Q: What does GGA-PBEsol give for FeRuRh₈Ni₂ in Cm, No. 8?
A: The net spin moment is 0.44 Bohr magnetons per atom.

Q: What does TM give for the (101) surface of PdAuAl4 in P4/mmm (10.3 Å film) (remark: doubtful: it includes the strain energy of another functional's geometry)?
A: The surface energy is 1.36 J/m2.

Q: What does r²SCAN give for V₂Pd₉Bi in P4/mmm, No. 123 (remark: doubtful)?
A: The electronic DOS in a window of about ±0.4 eV centered on the Fermi energy is 0.735 states/eV per atom and the spin polarisation in the vicinity of the Fermi level is 44.35 %.

Task: estimate the r²SCAN result for Sr₂CdAg₄Ga₃ in P4̄m2, No. 115.
Answer: V/N 22.6 Å³ per atom

Q: What does PET-MAD-S 1.6 (machine-learned potential) give for Ta substituting for Zr in HfZrSbAs in P63mc (1 in 8)?
A: The energy of substitution is 2.16 eV.

Q: What does r²SCAN give for Si replacing Ga (5-fold site) in Ba₂CuGa₃Al₄ in C222, No. 21 (1 out of 9)?
A: The energy of substitution is 0.26 eV.

Q: What does r2SCAN+rVV10 give for a sheet of CaMgP2Se6 in R3 (1 layer)?
A: The cleavage energy is 0.23 J/m2.

Task: estimate the r2SCAN+SOC result for the (010) surface of Y6BiSe5 in C2/m (6.1 Å film).
Answer: electronic DOS in a window of about ±0.2 eV centered on the Fermi energy 0.643 states/eV per atom

Task: estimate the r²SCAN result for Mg replacing Cu in Sr₂CuZn₂Sb₃ in P6₃/mmc, No. 194 (1 out of 6).
Answer: energy of substitution 0.46 eV

Task: estimate the GGA-PBEsol result for the (110) surface of Co4PtNi in Pmm2 (4.1 Å film).
Answer: work function 5.20 eV

Task: estimate the r²SCAN result for Mn replacing Cr in L12 CrNi₃ (1 out of 8).
Answer: a-axis lattice constant 3.525 Å, ⟨d⟩ from the doped site to its 12 NNs 2.510 Å and lattice volume change on a per-atom basis -0.076 %

Q: What does v2-sregTM give for a (101̄0) thin film of Ca₆AuSb₂ (~14 Å thick, indexed on the ordered crystal's axes, outermost Ca replaced by Sr)?
A: The electronic DOS in a window of about ±0.2 eV centered on the Fermi energy is 0.458 states/eV per atom.